Simulation summary

am-InGaZnO4, O atom (bonded to 2 Ga and 1 Zn; 3.48 Å from the defect) at interstitial H (charge -1; as a hydroxyl; nearest metals Zn at 2.4 Å, Ga at 2.7 Å, In at 2.8 Å, In at 2.9 Å and Zn at 3.3 Å) | r2SCAN (remark: such values missed their lab check; a learned potential made the glass; metals trap two of the electrons, and in HSE06 such forms are almost never as stable as charge +1; includes a lasting rearrangement of the glass) | ¹⁷O QCC (C_Q): 4.28 MHz | EFG tensor asymmetry: 0.18